D022 tantalum trialuminide, +2.25% shear strain between [100] and [001] / DFT (LDA) (remark: without LO-TO splitting) / top optical phonon 373 cm-1
tetragonal Bi₃O₄Br (P4/mmm) / DFT (LDA) / calculated smallest direct gap 1.465 eV
monoclinic GaAlSc₆Si₄ (C2/m), +1.6% biaxial strain in the (001) plane / DFT (r2SCAN) / lattice constant a 5.688 Å / lattice constant b 14.55 Å / lattice constant c 5.576 Å / density 3.448 g/cm³ / mean distance to the nearest neighbour 2.763 Å / shortest distance from Al to its first shell of neighbours 2.724 Å
tetragonal GaPd₂Sc₃ (P4/mmm) / DFT-PBEsol / phonon-limited resistivity at 300 K 23.8 μΩ cm
tetragonal Ag₄Cl₃Br (I4̄2m), -1.5% uniaxial strain along [001] / DFT-PBEsol (remark: doubtful) / mean electronic relative permittivity 4.420 / long-wavelength refractive index (mean over directions) 2.102
orthorhombic TiZrGe₂O₈ (Immm) / GW (G₀W₀@PBE) / calculated band gap 3.08 eV
trigonal Bi₂Zn₂Sr (P3̄m1) / DFT-PBEsol / energy of formation -0.30 eV/atom
rhombohedral SnGeSi₈ (R3m) / hybrid DFT (HSE06) / mean electron mass 0.27 m_e
CoCu5 (P4/mmm) / DFT-PBEsol (remark: without LO-TO splitting) / top optical phonon 269 cm-1
MoVN (P3m1) / DFT (r2SCAN) / resistivity times mean free path, ρλ (in the basal plane) 7.150 10⁻¹⁶ Ω m² / resistivity times mean free path, ρλ (along c) 5.595 10⁻¹⁶ Ω m²
antiperovskite InTi₃N / rVV10 / volume 15.0 Å³/atom
rhombohedral In₅As₂Sb₃ (R3m), +1.5% biaxial strain in the (11-20) plane / r²SCAN0 / calculated smallest direct gap 0.354 eV; vs experiment: unstrained InAs0.4Sb0.6 (alloy, F-43m): optical gap 0.1 eV (298 K, approximate composition of gap minimum; may be raised by Moss-Burstein shift, optical absorption)
rhombohedral SnCdPb₂Te₄ (R3̄m) / DFT-PBEsol / energy of formation -0.32 eV/atom
InGaTe2 (P4/mmm), at 6 GPa / DFT (r2SCAN) / resistivity from phonons at 300 K (in the basal plane) 18.33 μΩ cm / resistivity from phonons at 300 K (along c) 16.37 μΩ cm / electron-phonon coupling constant λ 0.645 / electrons' mean free path at 300 K 8.897 nm
cubic AuCa₂Si (Fm3̄m) / DFT-PBEsol / lowest optical phonon at the zone centre (negative if imaginary) 72.01 cm⁻¹
tetragonal Ga₃AsSb₂ (P4̄m2) / DFT (r2SCAN) / calculated smallest direct gap 0.281 eV